Calculated properties

* initially bare Ni(111), after adsorbing 4.8 H per nm², 0.62 nm² cell: r2SCAN+rVV10 (remark: this method missed its lab check on level shifts) electronic work function 5.04 eV, Δφ vs. the unmodified surface 0.10 eV